First-principles data

We ran DFT-LDA on a neutral Sn vacancy (site 2 of 2) in orthorhombic HfSn2GeO8 [Cmm2, orthorhombic] (24 atoms/cell) and found that its total spin magnetic moment of the cell is 3.927 Bohr magnetons and its maximum atom-resolved spin moment is 0.564 Bohr magnetons.
When a neutral In vacancy (site 3 of 3) in rhombohedral ScIn3O6 [R3, rhombohedral] (30 atoms/cell) is calculated with GGA-PBE, the total spin magnetic moment of the cell is 2.999 Bohr magnetons and the maximum atom-resolved spin moment is 0.524 Bohr magnetons.
When a vanadium dopant on a Hf site in orthorhombic HfGeO4 [Pmn2_1, orthorhombic] (1/4 substitution) is calculated with GGA-PBE, the total spin magnetic moment of the cell is 1 Bohr magnetons and the maximum atom-resolved spin moment is 1.048 Bohr magnetons.
When a neutral Al vacancy in rhombohedral BAlP2 [R3m, rhombohedral] (28 atoms/cell) is calculated with PW91 (remark: doubtful: the moment doesn't fit the electron count, so bands are partly filled on this k-mesh), the total spin magnetic moment of the cell is 0.746 Bohr magnetons and the maximum atom-resolved spin moment is 0.139 Bohr magnetons.